Simulation summary

Q: What does r2SCAN+rVV10 give for the reaction MoH2(C5H5)* + H2 → MoH3(C5H5)* + H* (with that H on an atom that held the fragment) on amorphous Si3N4 with 4.3 NH2 and 4.3 NH per nm², carrying the product of N-H* + MoCp2H2 → N-MoH2(C5H5)* + CpH (1.16 nm² cell) (remark: its edge-sharing tetrahedra may be unusually reactive; one patch of a glass that a learned potential made; the slab has a lower form)?
A: The H–N bond length of the newly formed bond in the product is 1.02 Å and the Mo–H bond length of the newly formed bond in the product is 1.76 Å.

Q: What does r2SCAN+rVV10 give for the reaction hexyne → C6H9* + H* (by C-H scission, with the H going to the surface's N; hexyne = 3-hexyne) on bare TaN(100) (cubic, distorted) (1.54 nm² cell) (remark: a structure isn't fully relaxed; other bonds change too; the ideal slab's distortion is peculiar to this cell)?
A: The H–N bond length of the newly formed bond in the product is 1.03 Å.

Task: estimate the r2SCAN+rVV10 result for the reaction O-H* + Mo(NtBu)2(NMe2)2 → O-Mo(NtBu)(NHtBu)(NMe2)2* (Mo(NtBu)2(NMe2)2 = bis(tert-butylimido)bis(dimethylamido)molybdenum) on a-HfO<sub>2</sub> (6.7 OH/nm²) (2.39 nm² cell) (remark: one patch of a glass that a learned potential made).
Answer: H–N bond length of the newly formed bond in the product 1.02 Å and Mo–O bond length of the newly formed bond in the product 2.12 Å

Q: What does r2SCAN+rVV10 give for the reaction EtI → C2H4I* + H* (by C-H scission, with the H going to the surface's N; EtI = iodoethane) on TiN (100), bare (1.16 nm² cell)?
A: The H–N bond length of the newly formed bond in the product is 1.03 Å.